{"formula": "4H-SiC", "case": "point defect Pt_Si, 4H polytype, charge -2, spin 1, on the hexagonal site of Si, about C3v symmetry, nucleus: Pt with 4 C at 2.09 to 2.13 Å, part of the defect and with the most spin", "xc": "r2SCAN on HSE06 geometries", "remark": "transition-metal guests' couplings missed their lab check; the ground state is unsure; the orbital term is left out, and may be large; in a test radical the isotropic part was over 25% off the all-electron value", "b(¹⁹⁵Pt) (A∥ = a_iso + 2b) [MHz]": -150}